Calculated properties

Calculations on the elementary step SiH₂N(C(CH₃)(NCH₃))(CH₃)* → SiH₂* + Me-amd* on CoSi₂(110) with mixed Co/Si termination (Me-amd: N,N'-dimethylacetamidinate) with rev-vdW-DF2 yield a N-Si bond length in the transition state (breaking bond) of 2.30 Å, an abs(ν_imag) at the TS, rigid slab of 122 cm^-1, a q_Bader(ads) at the TS of -0.47 e and a ZPVE correction to the forward barrier height of 0.02 eV. With rev-vdW-DF2, we obtain for the dissociation of SiHN(CH₂CH(CH₃)(O))(CH₃)₂* into dmap* and SiH* on the Ni(111) surface (dmap: 1-dimethylamino-2-propoxide) a N-Si bond length in the transition state (breaking bond) of 3.21 Å, an abs(ν_imag) at the TS, rigid slab of 77 cm^-1, a q_Bader(ads) at the TS of 0.06 e and a ZPVE correction to the forward barrier height of -0.06 eV. With rev-vdW-DF2, we obtain for SiH₃N(CH₃)₂* → N(CH₃)₂* + SiH₃* on the Si-terminated HfSi(210) surface (b < c < a) a N-Si bond length in the transition state (breaking bond) of 2.40 Å, an abs(ν_imag) at the TS, rigid slab of 161 cm^-1, a q_Bader(ads) at the TS of -0.84 e and a ZPVE correction to the forward barrier height of -0.06 eV. Calculations on SiClN(CH₃)₂* → N(CH₃)₂* + SiCl* on Si-terminated Mo₅Si₃(110) with rev-vdW-DF2 yield a N-Si bond length in the transition state (breaking bond) of 2.52 Å, an abs(ν_imag) at the TS, rigid slab of 135 cm^-1, a q_Bader(ads) at the TS of -0.57 e and a ZPVE correction to the forward barrier height of -0.01 eV.